Computed values

Calculations on the La-Y-Pd compound La₃Y₂Pd₂ (C2/m, No. 12) with r²SCAN yield a log-log slope of magnetic moment versus volume of 2.36 and a bulk modulus −V(∂P/∂V) of 39.3 GPa.
With r2SCAN+rVV10, we obtain for C6H12CaO12S2 (P-1) an electron effective mass at 2° from the b axis of 5.8 m₀, an effective mass m_n* for electrons 4° away from the a axis of 7.9 m₀ and a conduction-band effective mass at 4° from the normal to the (001) plane of 29 m₀.
Calculations on the Sc-Zr-Al compound ScZr₃Al₈ (P3m1, No. 156) with r²SCAN yield a mean net atomic charge of Sc from Bader analysis of 1.37 e, a mean net atomic charge of Zr from Bader analysis of 0.96 e and a mean net atomic charge of Al from Bader analysis of -0.53 e.
Calculations on sodium platinum chloride (Na₂PtCl₆) (P2₁/c, No. 14) with r²SCAN yield a mean net atomic charge of Na from Bader analysis of 0.90 e, a mean net atomic charge of Pt from Bader analysis of 1.07 e and a mean net atomic charge of Cl from Bader analysis of -0.48 e.
Calculations on titanium copper silicide (TiCu₂Si₂) (I4/mmm, No. 139) with r²SCAN yield a mean atomic volume of 13.4 A^3/atom.
With r²SCAN, we obtain for the Ta-Cr compound Ta₄Cr₃ (P6/mmm, No. 191) a Fermi-level density of states of 0.71 per eV per atom.
With r²SCAN, we obtain for the 119Sn Mössbauer parameters of barium stannate (C2/c, No. 15) an average isomer shift relative to CaSnO₃ or SnO₂ of 0.30 mm/s.
With r²SCAN, we obtain for yttrium carbide (Y₄C₇) (P2₁/c, No. 14) a bulk modulus of 121 GPa.
Calculations on LaSrPS (R3m, No. 160) with r2SCAN+rVV10 shifted to the HSE06 gap yield an ordinary refractive index at 589 nm of 3.24 and a RI at 589 nm (along c) of 3.29.
With r2SCAN+rVV10 shifted to the HSE06 gap, we obtain for CsNpSe2F (P21/m) a computed optical absorption onset relative to E_g of 0.31 eV, a threshold energy for direct absorption of 10 per micrometer of 3.16 eV, a direct absorption coefficient at 589 nm of 0.00 per μm and a maximum theoretical PV efficiency for a 0.5-micrometer-thick absorber (direct absorption only) of 14.4 %.
Calculations on Y2PtCu (P21/m) with r²SCAN yield an optical absorption per unit volume of a small spherical particle in water between 400 and 700 nm of 26 μm²/μm³ and an optical absorption per unit volume of a small spherical particle in water between 700 and 1350 nm of 5.8 μm²/μm³.
Calculations on the Ca-Cu-Al compound Ca₂Cu₅Al₅ (Pmmm, No. 47) with r²SCAN yield a formation enthalpy of -0.33 eV/atom.